Simulation summary

DD-r2SCAN run on rutile TiO2 in P42/mnm, Ag on Ti's site, net spin 1 μB at charge -2 and 0 μB at charge -3 (remark: depends on the cell's size; such barriers missed their lab check, and real ones can be far lower) finished: classical e⁻ capture barrier (CCD curve crossing, q_initial = -2) = 0.25 eV, non-radiative electron-capture barrier by Marcus theory, starting from charge state -2 = 0.22 eV
r2SCAN meta-GGA run on low-density amorphous InGaZnO4 (5.24 g/cm³), Ga atom (bonded to 4 O; 3.43 Å from the defect) at interstitial H (charge +1; as a hydroxyl; nearest metals Zn at 2.5 Å, In at 2.7 Å, Ga at 3.2 Å, Ga at 3.4 Å and Zn at 3.5 Å) (remark: such values missed their lab check; a learned potential made the glass) finished: ⁷¹Ga quadrupole coupling C_Q (eQV_zz/h) = 18.9 MHz, η_Q = 0.69
DFT (PBEsol) run on c-indium sesquioxide, C_O center, q = +4, off-site relaxation to a geometry resembling C_i + neighboring vacancy (remark: rough, as an atom is too loosely held to be harmonic) finished: stretching constant k(C–In) for the 5th nearest In among atoms neighboring C or its starting site = 0.2 eV/Å²
PBE0-D3(BJ)//ωB97X-D3(BJ) run on gas-phase dissociation SbH2(iPr) → SbH2 + iPr (remark: not checked against measurements) finished: bond dissociation energy at 0 K = 2.04 eV
r2SCAN-D4//ωB97X-D3(BJ) run on gas-phase dissociative ionization e⁻ + AlH2(nPr) → AlH2⁺ + nPr + 2 e⁻ (remark: not checked against measurements) finished: 0 K thermochemical limit for the reaction = 10.25 eV
HSE06 (partly with r2SCAN force constants) + T-matrix and Boltzmann transport run on 3C-carborundum, K_C center, defects of charge +3, ignoring scattering from mobile carriers (remark: the same calculation in r2SCAN missed its lab check on dopants that give free carriers; the defect's scattering is probably a little low; may not be converged in the phonon mesh; from a small supercell, whose images affect the defect strongly) finished: concentration of defects at which the phonon thermal conductivity at 300 K falls by 10% = 3.4e+18 per cm³, concentration of defects at which the phonon thermal conductivity at 300 K falls by 50% = 5.1e+19 per cm³
r2SCAN+rVV10 run on Sc-substituted polar orthorhombic HfO2 with Sc on 6.25% of cation sites and 1.56% of the O sites vacant to compensate it, (001) film, in-plane biaxial strain -1%, a single quasi-random Hf30Sc2O63 configuration finished: effective CN of Sc = 6.3, average bond length l_av of Sc = 2.127 Å, effective CN of Hf = 6.7, average bond length l_av of Hf = 2.120 Å, effective CN of O = 3.4, average bond length l_av of O = 2.119 Å
scalar-relativistic ωB97M-V run on an isolated pair of neutral Cu and Ba atoms, lowest electronic state found, head-on collision, by centre-of-mass energy (remark: not checked against measurements) finished: r_min(E = 1 eV) = 2.078 Å, r_min(E = 3 eV) = 1.900 Å, r_min(E = 10 eV) = 1.633 Å, r_min(E = 30 eV) = 1.377 Å, r_min(E = 100 eV) = 1.101 Å, r_min(E = 300 eV) = 0.874 Å
r2SCAN+rVV10//rev-vdW-DF2 run on Ta(NH3)Br5(ads) → Ta(NH3)Br4(ads) + Br(ads) on ε-TaN(10-11) (N termination) (remark: this method puts whole depositions too far uphill) finished: surface reaction energy ΔE, each adsorbate in its own cell = -3.74 eV
rev-vdW-DF2//r2SCAN+rVV10 run on clean c(4×4)α-reconstructed GaAs(001) surface, neutral Sb atom on As's site, 1.28 nm² slab cell (remark: r2SCAN+rVV10 missed its lab check) finished: segregation energy from the eighth atomic layer to the top atomic layer (negative if favourable) = -0.67 eV, segregation energy from the eighth atomic layer to the second atomic layer (a fourfold site) (negative if favourable) = -0.13 eV, segregation energy from the eighth atomic layer to the second atomic layer (a fourfold site next to two anions) (negative if favourable) = -0.39 eV, segregation energy from the eighth atomic layer to the second atomic layer (a threefold site) (negative if favourable) = -0.35 eV, segregation energy from the eighth atomic layer to the second atomic layer (a threefold site next to one anion) (negative if favourable) = -0.47 eV, segregation energy from the eighth atomic layer to the fourth atomic layer (negative if favourable) = -0.10 eV
LC-ωPBE-D3(BJ)/SMD//B3LYP-D4 with no outer waters run on aqueous conversion of [MoO3(C2H3O2)(C2H4O2)]⁻ (distorted octahedral, singlet, ligand bound by 3 carboxyl O, protonated at carboxyl O) to [MoO2(C2H3O2)2(OH)(H2O)]⁻ (octahedral, singlet, ligand bound by 2 carboxyl O), balanced by liquid water; ligand, in any protonation state: acetate (remark: not checked against measurements) finished: standard ΔG at 25 °C = 12.0 kJ mol⁻¹
LAK on r2SCAN geometries run on amorphous In-Zn-O with In:Zn = 1:3, O atom (bonded to 2 In and 2 Zn at 2.02 to 2.30 Å), melt-quench model no. 4, without defects (remark: such values missed their lab check; a learned potential made the glass) finished: oxygen-17 quadrupolar coupling C_Q = 2.01 MHz
r2SCAN meta-GGA run on gold dialuminide in Fm-3m, H bound to the Au vacancy, H in 4-fold Al coordination (remark: not checked against measurements) finished: interstitial H–vacancy binding energy without zero-point correction (positive = attractive) = 0.91 eV, interstitial H–vacancy binding energy including zero-point energy (positive = attractive) = 1.00 eV
RPBE//PBE0-D3(BJ) run on gas-phase reaction OCHCHCO → OCCHCO + H (remark: not checked against measurements) finished: reaction enthalpy at 298 K = 334.2 kJ mol⁻¹
r2SCAN+rVV10 on rescaled PBEsol geometries run on iridium in Fm-3m, (5 -1 1) face, non-reconstructed, misoriented from the (100) plane (remark: not checked against measurements) finished: surface energy = 3.57 J/m²
CCSD(T)//PBE0-D3(BJ) run on gas-phase reaction ZnCl(NHMe) → ZnHCl + HN=CH2 (remark: not checked against measurements) finished: reaction enthalpy at 298 K = 107.3 kJ mol⁻¹
HISS run on V_O in a-In-Ga-O (In:Ga = 3:1) (remark: a learned potential made the glass; not checked against measurements; some of its traps are shallow in r2SCAN, and may ionise in a larger cell) finished: standard deviation over samples of the +2/0 occupancy level, each charge at its most stable site = 0.16 eV
CCSD(T)//ωB97X-D3(BJ) run on electron-impact fragmentation of SiOI2 gas into the cation SiOI⁺ and the atomic anion I⁻ (remark: not checked against measurements) finished: 0 K thermochemical limit for the reaction = 8.35 eV
r2SCAN+rVV10//rev-vdW-DF2 run on the reaction AlFI3* → AlFI2* + I* on Al-terminated γ-TiAl(110) (remark: the same calculation in rev-vdW-DF2 missed its lab check; the slab's lower magnetic state isn't used) finished: forward barrier E_a,fwd, referenced to the adsorbed reactant = 0.51 eV
RPBE//r2SCAN+rVV10 run on fluorinated α-Al2O3(0001), with 10.2 F per nm², reaction Al* + 3 F* + 2 PMe3(g) → Al vacancy + AlF3(PMe3)2(g) at a top Al atom (originally bonded to 3 F and 3 O), in a rebuilt form of the surface, 1.37 nm² cell (remark: not checked against measurements; the starting site has a lower form; the surface has many rebuilt forms, and lower ones may exist) finished: overall reaction energy per atom removed = 1.24 eV
r2SCAN+rVV10 run on monoclinic (P21/c) ZrO2 with Al on 6.25% of the cation sites, Gd on 6.25% of the cation sites and compensating vacancies on 3.12% of the O sites, stress-free, one quasi-random Zr28Al2Gd2O62 cell (remark: not checked against measurements; a more distorted form of the stress-free polar phase is lower) finished: ΔE vs. Pca2_1 = -33.5 meV per formula unit
DFT (PBEsol) run on asymmetric 40.5° grain boundary (5 -14 3)/(-5 -13 6) (Σ23) in CsCl-type RhAl (remark: not checked against measurements) finished: grain boundary energy = 1.68 J/m²
scalar-relativistic CCSD(T) run on neutral I atom interacting with a neutral Hg atom in vacuum, zero of energy at infinitely separated atoms, lowest electronic state obtained (remark: not checked against measurements) finished: potential energy of interaction with the atoms 0.45 Å apart = 6328.2 eV, potential energy of interaction with the atoms 0.5 Å apart = 4598.3 eV, potential energy of interaction with the atoms 0.6 Å apart = 2592.8 eV, potential energy of interaction with the atoms 0.7 Å apart = 1509.9 eV, potential energy of interaction with the atoms 0.8 Å apart = 916.3 eV, potential energy of interaction with the atoms 0.9 Å apart = 578.2 eV
DFT (PBEsol) run on nickel monosilicide in Pnma, structure type MnP, lattice parameters b < a < c, loaded normal to (100) under uniaxial strain conditions, zero lateral strain (remark: not checked against measurements; not well converged with the k-mesh, so an early peak may not be real) finished: theoretical strength σ_th without Poisson contraction (uniaxial strain, first Cauchy stress peak) = 30.2 GPa, engineering strain corresponding to the ideal tensile strength = 24 %
RPBE//rev-vdW-DF2 run on reaction Si2H6* + Br* → SiH3SiH2* + HBr* on Si-terminated tetragonal MoSi2(112) (remark: a lower path, on which other bonds change too, may exist) finished: barrier height from the separately adsorbed reactants = 1.45 eV
r2SCAN + Boltzmann transport with a constant relaxation time run on Al1 La1 Si2 in P-3m1, relaxed using the r2SCAN functional (remark: this method missed its lab check on Hall coefficients for a constant mean free path; so anisotropic that a polycrystal's value can lie far from the mean) finished: initial slope dρ_H/dB of the ordinary Hall resistivity for B ∥ a at 295 K (negative if electron-like) = -1.29 ×10⁻¹⁰ m³/C, low-field ordinary R_H (295 K, H ∥ c) = -5.80 ×10⁻¹⁰ m³/C, directionally averaged low-field Hall coefficient R_0 at T = 295 K = -2.79 ×10⁻¹⁰ m³/C
PBE0-D3(BJ)//ωB97X-D3(BJ) run on electron-impact fragmentation of RuFCl2 gas into the cation RuFCl⁺ and the atomic anion Cl⁻ (remark: not checked against measurements) finished: 0 K thermochemical limit for the reaction = 8.95 eV
rev-vdW-DF2 on r2SCAN+rVV10 geometries run on P2O5-SiO2 glass with an atomic ratio Si:P of 8:1 (model composition Si32P4O74), reaction Si-O + HF → Si-F + H-O of one molecule with one Si-O bond, one bond chosen for product stability, 1.63 Å long, coordination 4 O at the attacked Si and 2 Si at the leaving O, angle at that O 156° (remark: barely checked against measurements; the glass is a bond-switching model; probably about 0.2 eV too low, to judge by coupled cluster on molecules) finished: reaction barrier measured from the free molecule and the empty glass = 1.12 eV, barrier to reaction from the molecule's energetically most favourable state beside the bond = 1.00 eV
r2SCAN+rVV10 + harmonic transition-state theory on rescaled r2SCAN geometries and vibrations run on titanium diboride in P6/mmm, migration of the O interstitial, (001) in-plane, fastest direction overall, O2 gas at 1 bar, extrapolated from infinite dilution assuming no compound forms (remark: not checked against measurements) finished: log₁₀ of the permeability Φ (atoms m⁻¹ s⁻¹) at 100 °C = -25.4, log₁₀ of the permeability Φ (atoms m⁻¹ s⁻¹) at 400 °C = -6.4, log₁₀ of the permeability Φ (atoms m⁻¹ s⁻¹) at 800 °C = 2.5
scalar-relativistic r2SCAN run on neutral Mg atom interacting with a neutral Y atom in vacuum, lowest-energy electronic state found finished: E(next) − E(lowest) for the electron configurations found at R = 0.9 Å = 0.31 eV, E(next) − E(lowest) for the electron configurations found at R = 1 Å = 0.35 eV, E(next) − E(lowest) for the electron configurations found at R = 1.1 Å = 0.18 eV, E(next) − E(lowest) for the electron configurations found at R = 1.2 Å = 0.52 eV, E(next) − E(lowest) for the electron configurations found at R = 1.3 Å = 0.67 eV, E(next) − E(lowest) for the electron configurations found at R = 1.4 Å = 0.37 eV
PBE0-D3(BJ)//ωB97X-D3(BJ) run on the gas-phase dissociative ionization e⁻ + Al(tBu)2 → Al(tBu) + tBu⁺ + 2 e⁻ (remark: not checked against measurements) finished: 0 K thermochemical limit for the reaction = 8.08 eV
ωB97X-D3(BJ) run on gaseous BMe2(OtBu)⁺, doublet, cation of: (tert-butoxy)dimethylborane finished: B partial atomic charge (Hirshfeld) = 0.31 e, least positive q_Hirshfeld on one Me ligand = 0.17 e, Hirshfeld charge per methyl ligand (most positive value) = 0.22 e, OtBu Hirshfeld charge = 0.30 e, Hirshfeld spin population ρ_spin(B) = 0.12, lowest Hirshfeld ligand spin population ρ_s(CH3) = 0.24